| Crystal | Space group | Case | Functional | Remark | Emission width at 0 K (hole capture at charge -1) [eV] |
|---|---|---|---|---|---|
| monoclinic HfO2 | P2_1/c | iridium-on-hafnium substitution, μ_tot(q = 0) = 1 μB, μ_tot(q = -1) = 0 μB | hybrid DFT (HSE06) | the host also self-traps holes; such values missed their lab check | 0.50 |